DFT results

Task: estimate the DFT-PBEsol result for Al3NbO7 [Cmcm].
Answer: bulk modulus 97 GPa

Q: What does DFT-PBEsol give for Zr2FeZn3 [R-3m, No. 166]?
A: The bulk modulus is 123 GPa.

Q: What does PET-OMAD-S (machine-learned potential) give for ZrInAl2 [P4/mmm, No. 123]?
A: The bulk modulus is 96 GPa.

Task: estimate the DFT-PBEsol result for Al2PAs [R3m].
Answer: bulk modulus 79 GPa

Q: What does DFT-PBEsol give for ScSbO4 [C2/m, No. 12]?
A: The bulk modulus is 148 GPa.

Q: What does DFT-PBEsol give for RuPt [P4/mmm, No. 123]?
A: The bulk modulus is 320 GPa.

Q: What does PET-OMAD-S (machine-learned potential) give for ordered Sn0.125Si0.875C [F-43m, No. 216]?
A: The bulk modulus is 201 GPa.

Task: estimate the DFT-PBEsol result for FeCuN [P4/nmm, No. 129].
Answer: bulk modulus 208 GPa

Q: What does PET-OMat-S (machine-learned potential) give for SrPb5S6 [C2/m, No. 12]?
A: The bulk modulus is 51 GPa.

Task: estimate the DFT-PBEsol result for TiNbPt6 [P4/mmm, No. 123].
Answer: bulk modulus 272 GPa

Task: estimate the MACE-MPA-0 (machine-learned potential) result for CaCuRuSi2 [I-4m2, No. 119].
Answer: bulk modulus 107 GPa

Task: estimate the PET-OMAD-S (machine-learned potential) result for ScInS2 [R3m].
Answer: bulk modulus 50 GPa

Q: What does DFT-HSE06 give for ordered In0.5Ga0.5As0.25Sb0.75 [P-4m2, No. 115]?
A: The bulk modulus is 51 GPa.

Q: What does DFT-PBEsol give for MnCo3Ni [Cm, No. 8] (remark: doubtful: the run may have ended in a false, metastable or unconverged electronic or spin state)?
A: The bulk modulus is 240 GPa.

Q: What does DFT-PBEsol give for HfNb3Sn2 [Amm2, No. 38] (remark: doubtful: it relaxed to a cell whose proportions differ from the given one's by over 8%)?
A: The bulk modulus is 153 GPa.

Q: What does MACE-MPA-0 (machine-learned potential) give for ordered Ag2GeTe2.5S0.5 [Cm, No. 8]?
A: The bulk modulus is 35 GPa.

Q: What does DFT-PBEsol give for Zr4AuAlN2 [P-6m2]?
A: The bulk modulus is 160 GPa.

Q: What does DFT-PBEsol give for Rh2In2Sn [P-3m1, No. 164]?
A: The bulk modulus is 137 GPa.

Task: estimate the DFT-PBEsol result for SrZn2AlGe [I4mm, No. 107].
Answer: bulk modulus 62 GPa

Task: estimate the PET-OMat-S (machine-learned potential) result for TiPtAu2 [P4/mmm, No. 123].
Answer: bulk modulus 168 GPa

Task: estimate the DFT-PBEsol result for Fr2Ga2As2O [C2/m, No. 12].
Answer: bulk modulus 30 GPa

Q: What does MACE-MPA-0 (machine-learned potential) give for ordered PdAl0.75Ga0.25 [Im-3m, No. 229]?
A: The bulk modulus is 145 GPa.

Q: What does PET-OMat-S (machine-learned potential) give for CaNiAsN [P4/nmm, No. 129]?
A: The bulk modulus is 107 GPa.

Q: What does SevenNet-l3i5 (machine-learned potential) give for NbPdGe [I4mm] (remark: doubtful: it relaxed to a cell whose proportions differ from the given one's by over 8%)?
A: The bulk modulus is 170 GPa.